Simulation summary

Formula; Space group; System; Functional; Remark; Result; experimental value
Hf6VAs2; P31m; Ta atom occupying a Hf lattice site (Ta_Hf) (12-fold site), site fraction 1/18; PET-MAD-S 1.6 (machine-learned potential); -; ΔE_sub 0.2 eV; -
Pt2Ni3; I4/mmm; -; DFT (PBEsol); -; net magnetic moment μ 0.5 μ_B/atom; -
Co3Ag; P-6m2; Mg substituting for Ag, 1 in 9; DFT (r2SCAN); -; "a 2.611 Å; cell length c 8.486 Å; ΔV/V (per-atom volumes) -0.095 %"; -
Ca4Pt2Pd; R-3m; -; DFT (r2SCAN); -; calculated E_g 0.0 eV; -
Ti2Fe2Rh2GaAl; P-4m2; -; HISS; -; "calculated widest band gap in the vicinity of the Fermi level 1.598 eV; calculated energy gap between occupied and unoccupied states 1.598 eV"; -
(010)-oriented Ga5P2AsSb2 surface; Imm2; d_slab = 8.1 Å; MACE-MPA-0 (machine-learned potential); -; surface energy γ 0.5 J/m²; -
Pb8S4Se3Te; P-1; neutral antisite Se on the S sublattice (Se_S) (site 2 of 2), 32-site supercell, all Δμ = 0 relative to the elemental phases; optB88-vdW; -; ΔE_f 0.3 eV; -
TiSnSe4; P-3m1; Sb atom occupying a Ti lattice site (Sb_Ti), site fraction 1/6; rVV10; -; mean density of states in a window of roughly ±0.4 eV centred on E_F 0.334 states/eV per atom; -
Li2PtO3; C2/m; -; OFR2; doubtful: it includes the strain energy of another functional's geometry; E_f -1.4 eV per atom; -
Cu3V2O8; P21/c; Ag atom occupying a Cu lattice site (Ag_Cu) (site 2 of 2), site fraction 1/6; PBEsol0; "not the ground state; doubtful"; calculated widest band gap in the vicinity of the Fermi level 2.691 eV; undoped Cu3V2O8 (phase not stated): band gap = 2.28 eV (hydrothermal sample, PVP-assisted)
Ti4CrGa3; I4/mmm; Ta atom occupying a Ti lattice site (Ta_Ti), site fraction 1/16; MS-PBEl; doubtful: it includes the strain energy of another functional's geometry; ΔE_sub 0.8 eV; -
(001)-oriented CoPd2 surface; C2/m; d_slab = 11.9 Å; hybrid DFT (HSE06); doubtful: the cells may be in different spin or electronic states, so their differences needn't come from the stated change; "mean density of states in a window of roughly ±0.2 eV centred on E_F 0.269 states/eV per atom; near-E_F spin polarization -24.11 %; max. atomic spin moment m_s 2.456 μ_B"; -
CdNiC2O6; R-3; -; DFT (PBEsol); -; max. atomic spin moment m_s 1.595 μ_B; -
RhPd14Ag; Amm2; -; r2SCAN+D3(BJ); -; "mean density of states in a window of roughly ±0.4 eV centred on E_F 1.266 states/eV per atom; near-E_F spin polarization -35.67 %; max. atomic spin moment m_s 1.364 μ_B"; -
Fe2Co4CGe2; -; film, in (101) orientation,, t_film ≈ 12 Å, surface ∥ parent {111}_cubic, outermost Co → Ir; DFT (PBEsol); -; calculated E_g 0.0 eV; -
(11-20)-oriented CsNaPH surface; P3m1; d_slab = 15.2 Å; optB86b-vdW; doubtful: it includes the strain energy of another functional's geometry; surface energy γ 0.4 J/m²; -
Cu3In; I4/mmm; -; DFT (PBEsol); -; E_f 0.0 eV per atom; -
TaPtS2Se2; P3m1; -; vdW-DF3-opt2; -; mean density of states in a window of roughly ±0.4 eV centred on E_F 0.314 states/eV per atom; -
Hf6PtTe2; P-62m; (10-10) surface, 13.2 Å film; rMS-RPBEl; doubtful: it includes the strain energy of another functional's geometry; surface energy γ 1.3 J/m²; -
Y2Pd3RhGe4; C222; -; hybrid DFT (HSE06); -; mean density of states in a window of roughly ±0.4 eV centred on E_F 0.376 states/eV per atom; -
V3B2; P4/mbm; Au substituting for V (12-fold site), 1 in 18; PET-OMat-S (machine-learned potential); -; ΔE_sub 1.9 eV; -
CrB; -; (100) film, about 9 Å thick, with W for the outermost Cr; hybrid DFT (HSE06); -; mean density of states in a window of roughly ±0.2 eV centred on E_F 0.304 states/eV per atom; -
Ta2GaC MAX phase; -; Pb atom occupying a Ta lattice site (Pb_Ta), site fraction 1/16; optB86b-vdW; doubtful: it includes the strain energy of another functional's geometry; ΔE_sub 5.1 eV; -
C15b-type YbCu4In; -; -; DFT (r2SCAN); doubtful: the average over energy may be far from the value at the Fermi level itself, and can even change the other way; mean density of states in a window of roughly ±0.4 eV centred on E_F 1.738 states/eV per atom; -